rev-vdW-DF2 predicts that SiF2I adsorbed on Ni/Si-terminated NiSi(010) (axes b < a < c) has a minimum Si(ads)-Si(surf) bond distance of 2.34 Å, a shortest interfacial I–Ni bond, adsorbate I to surface Ni of 2.70 Å, a length of the longest F-Si bond within the adsorbed species of 1.61 Å and a Si–I bond length in the adsorbate of 2.54 Å.
r2SCAN + dilute-defect thermodynamics predicts that V_Sc in AlSc in Pm-3m (remark: not checked against measurements) has an effective defect formation energy in the stoichiometric compound at low temperature of 0.69 eV.
r2SCAN on r2SCAN+rVV10 geometries predicts that a zinc vacancy point defect sitting on the 180° wall between polar domains, wall plane (21-30), in ZnO with the wurtzite (B4) structure (IDB* with kinks 2.5 u.c. apart, migration step = shift of the existing kinks, q = -2, A_wall = 89 Å² per defect) (remark: not checked against measurements; uncorrected for its images' field, which can attract the wall) has a defect–wall interaction energy, with attraction counted as positive of 0.347 eV and an energy difference between the two domains (absolute value) of 0.000 eV.
ωB97M-V/SMD//B3LYP-D4 gives the aqueous oxidation of the Ga-As bond of GaCl2(H2O)-AsH2 (a cluster model of GaAs) by Br2 (3 further explicit waters, etchant at 1 mol/L, multistep oxidation) (remark: this method missed its lab check; the metal has fewer neighbors than in many solids, so may react far more easily than its film; the metal may hold too few waters; ωB97M-V's barriers on metals are below measured ones) a gas-phase electronic term ΔE‡_gas of the Gibbs energy of activation at 25 °C of 86.8 kJ mol⁻¹, a contribution of implicit solvation to the free energy of activation at 25 °C of 16.8 kJ mol⁻¹, a ZPE correction to the activation free energy at 25 °C of 1.2 kJ mol⁻¹, a ΔH_therm contribution to ΔG‡(25 °C) of -2.4 kJ mol⁻¹ and an entropic contribution (−TΔS‡) to the Gibbs free energy of activation at 25 °C of 5.3 kJ mol⁻¹.
HSE06 gives P_O in monoclinic HfO2 in P2_1/c (3-fold Hf-coordinated O site, mean distance 2.08 Å, total magnetic moment 0 μB for q = +5 and 1 μB for q = +4, metastable configuration for q = +4) (remark: it has rearranged away from the named sites; one charge is never the lowest (negative U); such energies were too low in their lab check) a vertical emission energy for radiative electron capture at charge state +5 of 1.33 eV and a Franck-Condon photoionization energy for electron release from charge +4 of 5.16 eV.
PBEsol on r2SCAN geometries predicts that glide on (11-22) with slip vector 1/3[-1-123] in SiC in P6_3mc (glide plane in the 0.99 Å interlayer gap) (remark: not checked against measurements) has an unstable stacking fault energy γ_usf with relaxation only normal to the slip plane of 5018 mJ/m².
r2SCAN on HSE06 geometries gives a vacancy of O next to a vacancy of Si in HfSiO4 in I41/amd (charge -3, spin 1/2, about Cs symmetry, nucleus: Si with 4 O at 1.62 Å, 3.64 Å from the atom with the most spin) a net spin within the atom's Voronoi cell of 0.005 electrons.
r2SCAN on r2SCAN+rVV10 geometries gives the reaction Si-H + H2 → Si-H + H2 of one molecule with one Si-H bond in SiN:H (amorphous, H content 20 at.%, model Si44N62H26) (at one 1.49 Å Si–H bond selected for a low transition-state energy, attacked Si coordinated by 1 H and 3 N, leaving H by 1 Si) (remark: not checked against measurements; the glass is a bond-switching model) an energy of the pre-reaction complex relative to the gas-phase molecule and the bare glass of 0.06 eV.